Computed values

DFT-PBEsol predicts that orthorhombic Pd<sub>2</sub>Re (space group Cmcm, orthorhombic) has an atomic volume of 14.3 Å³/atom.
DFT-PBEsol predicts that trigonal InCdRbF<sub>6</sub> (space group P312, trigonal) has an atomic volume of 19.2 Å³/atom.
DFT (LDA) predicts that CsRbSn2O3 (space group R-3m) (at 1.5 GPa) has an atomic volume of 22.3 Å³/atom.
optPBE-vdW gives orthorhombic VNO<sub>2</sub>F<sub>6</sub> (space group Cmmm, orthorhombic) (at 2 GPa) an atomic volume of 11.9 Å³/atom.
DFT-r2SCAN gives Sn2AsS (space group R-3m) (-3.6% uniaxial strain along [11-20]) an atomic volume of 23.6 Å³/atom.
DFT-r2SCAN predicts that CaB2ZrO6 (space group R-3c) has an atomic volume of 11.5 Å³/atom.
DFT-r2SCAN predicts that orthorhombic CaSr<sub>3</sub>K<sub>2</sub>Rb<sub>2</sub>P<sub>4</sub> (space group Fmm2, orthorhombic) has an atomic volume of 35.7 Å³/atom.
DFT (LDA) gives monoclinic InCuMgS<sub>3</sub> (space group Cm, monoclinic) an atomic volume of 21.0 Å³/atom.
DFT-PBEsol gives Cr2AlB (space group P63/mmc) (+1.6% uniaxial strain along [11-20]) an atomic volume of 11.2 Å³/atom.
DFT-PBEsol predicts that In4N3Sb (space group R3m) has an atomic volume of 19.1 Å³/atom.
MS2 gives hexagonal NbTiSiC (space group P-6m2, hexagonal) an atomic volume of 13.3 Å³/atom.
DFT-PBEsol gives LiScPb2O6 (space group R3) an atomic volume of 12.5 Å³/atom.